monoclinic TiRbSe₂ (C2/c) was studied in r2SCAN+rVV10 (remark: doubtful), where its orientationally averaged effective hole mass (harmonic average) equals 3.912 m_0.
monoclinic Ti₃HfMg₂O₁₀ (Cm) was studied in DFT-PBEsol (remark: doubtful), where its orientationally averaged effective hole mass (harmonic average) equals 1.068 m_0.
orthorhombic BiY₃O₄Se₂ (Amm2) was studied in HSE03+SOC, where its orientationally averaged effective hole mass (harmonic average) equals 0.640 m_0 and its mixing energy relative to Bi₂O₂Se and Y₂O₂Se in the I4/mmm structure equals 2.887 meV per atom.
Within HISS, rhombohedral LuYO₃ (R3̄) (remark: doubtful) is found to have an orientationally averaged effective hole mass (harmonic average) of 1.705 m_0.
Within DFT-HSE06, CoCl3 (C2/m) (remark: doubtful) is found to have an orientationally averaged effective hole mass (harmonic average) of 2.039 m_0.
monoclinic GaInBa₂O₅ (Cm) was studied in DFT-PBEsol, where its orientationally averaged effective hole mass (harmonic average) equals 3.758 m_0 and its mixing energy relative to Ba₂In₂O₅ and Ba₂Ga₂O₅ in the C2/m structure equals 16.11 meV per atom.
Within DFT-PBEsol, orthorhombic GaHg₂CsTe₄ (I222) is found to have an orientationally averaged effective hole mass (harmonic average) of 0.748 m_0, a Hill shear modulus of 7.16 GPa, a Hill-averaged Young's modulus of 18.37 GPa, a polycrystalline Poisson's ratio ν (Hill average) of 0.283 and a longitudinal wave speed cL in a polycrystal of 1.953 km s⁻¹.
monoclinic HgZn₃Se₄ (Cm) was studied in DFT-r2SCAN, where its orientationally averaged effective hole mass (harmonic average) equals 0.259 m_0, its Hill shear modulus equals 23.65 GPa, its Hill-averaged Young's modulus equals 62.71 GPa, its mixing energy relative to ZnSe and HgSe in the P63mc structure equals 20.36 meV per atom, its polycrystalline Poisson's ratio ν (Hill average) equals 0.326 and its longitudinal wave speed cL in a polycrystal equals 3.881 km s⁻¹.
A free-standing 2D crystal of monoclinic Mo₂WSe₃Te₃ (Cm) (thickness of 2 layers) was studied in r2SCAN+rVV10, where its orientationally averaged effective hole mass (harmonic average) equals 0.583 m_0.
Within rev-vdW-DF2, a sheet of Hf2ZrS3Se3 (P31m) (1 layer) is found to have an orientationally averaged effective hole mass (harmonic average) of 0.207 m_0.
monoclinic SnAgFrCl₂F₄ (C2) was studied in r2SCAN+SOC (remark: doubtful), where its orientationally averaged effective hole mass (harmonic average) equals 6.741 m_0.
BaMgBiF (P4/nmm) was studied in DFT-PBEsol, where its orientationally averaged effective hole mass (harmonic average) equals 0.326 m_0, its Hill shear modulus equals 23.50 GPa, its Hill-averaged Young's modulus equals 58.80 GPa, its single-crystal elastic constant C11 equals 84.02 GPa and its single-crystal elastic constant C12 equals 18.05 GPa.
Within r2SCAN+D3(BJ), trigonal Sc₂Se₃ (P3̄m1) is found to have an orientationally averaged effective hole mass (harmonic average) of 0.689 m_0.
Cs2GeBr4ClI (I4mm) was studied in DFT-HSE06, where its orientationally averaged effective hole mass (harmonic average) equals 1.077 m_0 and its mixing energy relative to Cs₂GeCl₅I and Cs₂GeBr₅I in the I4mm structure equals 1.035 meV per atom.
A free-standing 2D crystal of stibnite Sb₂S₃ (thickness of 2 layers) was studied in rev-vdW-DF2, where its orientationally averaged effective hole mass (harmonic average) equals 0.799 m_0.
Within HLE16, triclinic AgCuAs₂O₄ (P1) is found to have an orientationally averaged effective hole mass (harmonic average) of 1.619 m_0.
monoclinic ZnLuPO (C2/m) was studied in DFT-PBEsol, where its orientationally averaged effective hole mass (harmonic average) equals 0.340 m_0.
Within DFT-r2SCAN, orthorhombic AlIn₃P₂As₂ (Cmm2) is found to have an orientationally averaged effective hole mass (harmonic average) of 0.205 m_0.
Within HLE17, monoclinic RhCoTe₂Br₂ (Pm) is found to have an orientationally averaged effective hole mass (harmonic average) of 1.614 m_0.
Within DFT-PBEsol, monoclinic ZnCsI₃ (C2/m) is found to have an orientationally averaged effective hole mass (harmonic average) of 0.754 m_0, a Hill shear modulus of 3.82 GPa, a Hill-averaged Young's modulus of 9.93 GPa, a polycrystalline Poisson's ratio ν (Hill average) of 0.301 and a longitudinal wave speed cL in a polycrystal of 1.720 km s⁻¹.
Within LAK, monoclinic Al₃Ga₂PSb₂As₂ (C2) is found to have an orientationally averaged effective hole mass (harmonic average) of 0.238 m_0.
Within TM, rhombohedral RbBrF₆ (R3̄m) is found to have an orientationally averaged effective hole mass (harmonic average) of 4.871 m_0.
monoclinic SnCdO₃ (P2₁/m) was studied in DFT-r2SCAN (remark: doubtful), where its orientationally averaged effective hole mass (harmonic average) equals 1.010 m_0.
trigonal SnMgCa₂BaSiO₈ (P3) was studied in optPBE-vdW (remark: doubtful), where its orientationally averaged effective hole mass (harmonic average) equals 3.049 m_0.